{"compound": "LiNbO3", "space_group": "R3c", "system": "LiNbO3 prototype, [10-10] compression, all other stresses zero", "method": "r2SCAN", "Young's modulus E in the linear elastic regime [GPa]": 176}
{"compound": "TiSi2", "space_group": "Fddd", "system": "C54 phase, b < a < c, uniaxial tension along [101], all other stress components relaxed", "method": "r2SCAN", "Young's modulus E in the linear elastic regime [GPa]": 223}
{"compound": "CoSi2", "space_group": "Fm-3m", "system": "CaF2-type, under uniaxial tensile stress along [111]", "method": "r2SCAN", "Young's modulus E in the linear elastic regime [GPa]": 265}
{"compound": "LiTaO3", "space_group": "R3c", "system": "LiNbO3 prototype, [10-10] compression, all other stresses zero", "method": "r2SCAN", "Young's modulus E in the linear elastic regime [GPa]": 215}